- underdense amorphous InGaZnO₄ of density 5.53 g/cm³, Zn atom (bonded to 4 O; 3.51 Å from the defect) at an O vacancy (charge 0; the missing O was bonded to 1 In, 1 Ga and 1 Zn; nearest metals Zn at 1.4 Å, Ga at 1.7 Å, In at 1.9 Å, Zn at 2.8 Å and Zn at 3.4 Å): r²SCAN (remark: such values missed their lab check; a learned potential made the glass) electric quadrupole interaction constant C_Q(⁶⁷Zn) 33.8 MHz, electric-field-gradient (EFG) asymmetry η 0.41